{"compound": "TaTi3Mo4", "space_group": "Pmmm", "method": "DFT-r2SCAN", "mean atomic volume [Å³ per atom]": 15.9}
{"compound": "RhPt5", "space_group": "Cmmm", "system": "(010) biaxial strain, ε∥ = +3%, ε⊥ = 0", "method": "PBEsol+DMFT", "computed bandgap [eV]": 0.00}
{"compound": "Mg3AgAl3Ge2", "space_group": "P-62m", "method": "DFT-PBEsol", "bulk modulus B0 [GPa]": 72}
{"compound": "CdSnPAs", "space_group": "Cc", "method": "DFT-r2SCAN", "mean atomic volume [Å³ per atom]": 26.9}